ZrTa2N3 in I4/mmm by DFT (r2SCAN) → density of states within about 0.2 eV of the Fermi energy 0.355 states/eV per atom
FeCoSeTe in Pmm2, -0.75% equibiaxial strain in (001) by rev-vdW-DF2 → volume 19 Å³ per atom
AsNbO4 in Pna2_1, +2.4% uniaxial deformation along [001] by DFT-PBEsol → volume 13 Å³ per atom
ordered W0.5Mo0.5S1.5Se0.5 in Cm, +1.5% equibiaxial strain in (100) by DFT (LDA) → CBM effective mass 0.52 mₑ
CdZn2Ga2O6 in R3m by DFT-PBEsol (remark: doubtful: it includes the strain energy of another functional's geometry) → formation energy from the elements -1.6 eV atom⁻¹
HfV2H4 in I4_1/a, -1.5% equibiaxial strain in (001) by DFT (r2SCAN) → lattice constant a 5.310 Å, c-axis lattice parameter 7.929 Å, mass per unit volume 8.451 g/cm³, avg. NN distance rNN 1.820 Å, minimum first-shell coordination distance d_min of V 1.788 Å, maximum distance from V to its first-shell neighbors 1.812 Å
Bi2FeNiO6 in R3 by DFT-PBEsol → formation energy from the elements -1.2 eV atom⁻¹
vanadium monocarbide in P-6m2 by DFT-PBE → net magnetic moment μ 0.3 Bohr magnetons per atom
LaY2LuO6 in P3m1, +4.5% uniaxial strain along [0001], other dimensions held by DFT-PBE (remark: doubtful) → strain energy Es 12.92 meV/atom
ε-indium monoselenide by PBEsol+D3(BJ) → formation energy from the elements -0.4 eV atom⁻¹ [experimental value: InSe (phase not stated): formation enthalpy -120 kJ/mol, or -0.622 eV/atom]
Hf2Zr2SnS10 in P-3m1 by PET-OMAD-S+D3(BJ) (machine-learned potential) (remark: without LO-TO splitting) → ω_max(Γ) 361 1/cm
Ta2S5 in Pbam by PET-MAD-S 1.6 (machine-learned potential) → bulk modulus 19 GPa